First-principles data

We ran PBEsol on Zr3C [R-3m] and found that its compression modulus is 114 GPa.
We ran r2SCAN on a neutral vacancy on the S sublattice in orthorhombic SnAg2BaS4 [I222] and found that its vacancy-induced change in total magnetic moment is 0.00 Bohr magnetons.